compound & system & functional & remark & S–H interatomic distance, q = 0 [Å] & harmonic S-H stretching-mode wavenumber (q = 0) [1/cm] & anharmonic S–H stretching frequency, charge state 0 [1/cm] & harmonic S–²H stretching frequency, charge state 0 [1/cm] & anharmonic S-D stretch wavenumber at charge state 0 [1/cm] \\
\hline
a Si dangling bond (backed by three Si) with added SH near the interface of HfO2 on Si(001) & 0.6 Å into the Si from interface 1, the upper (001) face of Si against HfO2 & r²SCAN & one site in one model; this method missed its lab check & 1.349 & 2609 & 2507 & 1873 & 1820 \\